With HSE06, we obtain for IrPdB (space group Fdd2) (r2SCAN structure, axes c < a < b) a product ρλ of resistivity and mean free path (constant mean free path, along a) of 15.0 ×10⁻¹⁶ Ω m², a product ρλ of resistivity and mean free path (constant mean free path, along b) of 32.5 ×10⁻¹⁶ Ω m², a product ρλ of resistivity and mean free path (constant mean free path, along c) of 14.8 ×10⁻¹⁶ Ω m² and a product ρλ of resistivity and mean free path (constant mean free path, from the conductivity's mean over directions) of 18.2 ×10⁻¹⁶ Ω m².
With HSE06, we obtain for an O vacancy with added S near the interface of amorphous Al2O3 on amorphous In3GaZn2O8 (0.4 Å into the amorphous Al2O3 from interface 1) (remark: one site in one model; this method missed its lab check) an isotropic S-33 hyperfine coupling of the atom with the most spin (charge state +1) of 19.0 MHz.
Calculations on As$_\text{O}$ in monoclinic hafnium dioxide (on the 4e site with 3 Hf + 1 O neighbours at a mean 2.19 Å, with the pure elements as reservoirs) with HSE06 (remark: not checked against measurements) yield a formation energy with Fermi level in mid gap of 8.48 eV, a most stable charge with Fermi level in mid gap of 1 e, a formation energy with Fermi level at valence band top (charge +3) of 0.28 eV, a formation energy with Fermi level at valence band top (charge +2) of 2.95 eV, a formation energy with Fermi level at valence band top (charge +1) of 5.64 eV and a formation energy with Fermi level at valence band top (charge -1) of 12.71 eV.
With r²SCAN+rVV10, we obtain for the etch step (*Ge)(*Si)Si(OH)2 + H2O(g) → (*Ge)Si(OH)3 + *SiH (H2O breaking the Si-Si back bond; once the site has reacted with 1 H2O) on (100)-oriented Si$_{0.5}$Ge$_{0.5}$ with a 2×1 surface whose dimer atoms each carry one H (at the Si that starts bonded to O at 1.64, O at 1.65, Si at 2.36 and Ge at 2.41 Å, whose 2.36 Å bond breaks, 1.22 nm² cell) (remark: one random arrangement of the alloy) a Si-O distance at the transition state (a bond that the reaction forms) of 1.81 Å, a Si-H distance at the transition state (a bond that the reaction forms) of 2.31 Å, a O-H distance at the transition state (a bond that the reaction breaks) of 0.99 Å and a Si-Si distance at the transition state (a bond that the reaction breaks) of 3.18 Å.
With rev-vdW-DF2 on r²SCAN+rVV10 geometries, we obtain for the reaction B-O + H2O → B-OH + H-O of one molecule with one B-O bond in borophosphosilicate glass (BPSG) with 3 B and 2 P atoms per 14 Si atoms (Si$_{28}$B$_{6}$P$_{4}$O$_{75}$ cell) (at one 1.37 Å bond picked as typical, with the attacked B bonded to 3 O, and the leaving O to 1 B and 1 Si at an angle of 138° to the bond) (remark: not checked against measurements; the glass is a bond-switching model) an energy of the molecule beside the bond before it reacts (relative to the free gas and the empty glass) of -0.45 eV.
With PBEsol on HSE06 geometries, we obtain for a regular Si-Si bond with added 2 H (charge 0; 1.3 Å into the Si from the interface; nearest its centre are Si at 0.7 Å, Si at 1.7 Å and O at 1.9 Å) in a stack of SiO2 on Si(001) (model 2) (remark: atoms' shifts narrowly missed their lab check; one small model of the interface; atoms move off their sites; the named bond stays whole, and another breaks) an initial-state Si 2p binding-energy shift caused by the defect (one atom 0.7 Å from the defect's centre) of -0.34 eV, an initial-state Si 2p binding-energy shift caused by the defect (one atom 1.7 Å from the defect's centre) of -0.14 eV, an initial-state O 1s binding-energy shift caused by the defect (one atom 1.9 Å from the defect's centre) of -0.02 eV, an initial-state O 1s binding-energy shift caused by the defect (one atom 2.0 Å from the defect's centre) of -0.03 eV, an initial-state O 1s binding-energy shift caused by the defect (one atom 2.8 Å from the defect's centre) of -0.11 eV and an initial-state Si 2p binding-energy shift caused by the defect (one atom 3.0 Å from the defect's centre) of 0.02 eV.
With r²SCAN, we obtain for fcc Cu(110) with one adsorbed Si atom per cell (108 Å² surface cell) (remark: not checked against measurements) a fraction of reflected electrons that keep their in-plane wavevector of 0.52 and a fraction of electrons reflected into another band of 0.00.
With RPBE//rev-vdW-DF2, we obtain for Rh(211) slab carrying adsorbed Rh(cyclo[CH$_{2}$CH$_{2}$CHCHCH$_{2}$CHCHCH]) (remark: the same calculation in rev-vdW-DF2 missed its lab check) a formation energy (against Rh(s), CH4(g) and H2(g)) of 8.83 eV.
Calculations on an O atom (bonded to 2 In and 1 Ga; to 2 In, 1 Ga and 1 Zn without the defect; 3.36 Å from the defect) at an O vacancy (charge 0; the missing O was bonded to 1 In, 1 Ga and 1 Zn; nearest metals In at 1.7 Å, Zn at 2.0 Å, Ga at 2.1 Å, Zn at 2.8 Å and Ga at 3.1 Å) in a-InGaZnO$_{4}$ model prepared by cooling at 3 K/ps with r²SCAN (remark: such values missed their lab check; a learned potential made the glass; it may ionize in a larger cell) yield a quadrupole coupling C_Q of ¹⁷O of 4.20 MHz and a field-gradient asymmetry η of 0.55.
Calculations on a two-atom system of uncharged K and Rh in free space (lowest electronic state found, relative to the separate atoms) with scalar-relativistic CCSD(T) (remark: not checked against measurements) yield an interaction energy (0.8 Å apart) of 306.1 eV, an interaction energy (0.9 Å apart) of 182.2 eV, an interaction energy (1 Å apart) of 111.8 eV, an interaction energy (1.1 Å apart) of 70.22 eV, an interaction energy (1.2 Å apart) of 44.49 eV and an interaction energy (1.3 Å apart) of 27.93 eV.
Calculations on an O atom (neighbours Zn at 1.90 Å (which has 3 O), Zn at 1.93 Å (4 O), Zn at 2.01 Å (4 O), In at 2.16 Å (6 O); 3.43 Å from the defect) at an O vacancy (charge +1; the missing O was bonded to 1 In and 3 Zn; nearest metals Zn at 2.0 Å, Zn at 2.2 Å, In at 2.4 Å, Zn at 2.8 Å and Zn at 3.4 Å) in a-In-Zn-O (cation ratio In:Zn = 1:3) with r²SCAN (remark: a learned potential made the glass; it may ionize in a larger cell; this form is never the stable one in HSE06) yield a net s spin on the atom (in its PAW sphere) of 0.005 electrons and a net p spin on the atom (in its PAW sphere) of 0.048 electrons.
With PBE0-D3(BJ), we obtain for the gas-phase reaction AlMe2(acac) → AlMe2 + acac (acac: acetylacetonato) (remark: not checked against measurements) a bond dissociation enthalpy at 298 K of 557.8 kJ/mol and a reaction entropy at 298 K and 1 bar of 213 J/(mol K).
Calculations on interstitial Ta in beta-Si3N4 (space group P63/m) (charge +2, spin 3/2, about S6 symmetry, nucleus: Si with 4 N at 1.70 to 1.78 Å, 2.85 Å from the atom with the most spin, mean of 6 alike) with HSE06 yield a net spin on the atom (in its Voronoi cell) of 0.028 electrons, a net s spin on the atom (in its PAW sphere) of 0.001 electrons, a net p spin on the atom (in its PAW sphere) of 0.002 electrons and a net d spin on the atom (in its PAW sphere) of 0.006 electrons.
Calculations on the band of the P-H stretch of PH2 bonded to Si (2 modes per cell) at the reacting site after the step PH3(g) → PH2* + H* (at the two atoms of one dimer (bare Si and bare Ge)) on clean Si(001)-2×1 (2.4 nm² cell) with PBEsol (remark: the product may have lower forms) yield a mean length of the stretching bonds of 1.441 Å.
Calculations on the etch step HCl(g) → Cl (on 1 Al) + H (on 1 O) (HCl splitting its H-Cl bond, starting over Al and O) on amorphous Al$_{2}$O$_{3}$ surface with 7.2 fluorine atoms per square nanometer (1.11 nm² cell) with r²SCAN+rVV10 (remark: one patch of a glass that a learned potential made; the surface is metastable, as it has a lower form) yield a Cl-H distance at the transition state (a bond that the reaction breaks) of 1.45 Å and a lower bound on the transition state's imaginary frequency of 509 cm-1.
With harmonic transition-state theory on rev-vdW-DF2, we obtain for the reaction Zn(C2H5)(dmap)* → Zn(dmap)* + C2H5* on Ni(111) (dmap: 1-dimethylamino-2-propoxide) (remark: this method missed its lab check on barriers) a log10 of the forward rate constant in s⁻¹ (200 °C) of 9.3, a log10 of the forward rate constant in s⁻¹ (300 °C) of 9.8, a log10 of the forward rate constant in s⁻¹ (400 °C) of 10.2, a log10 of the backward rate constant in s⁻¹ (300 °C, per site at unit coverages) of 7.7 and a log10 of the reaction probability per collision from the gas (300 °C) of 0.0.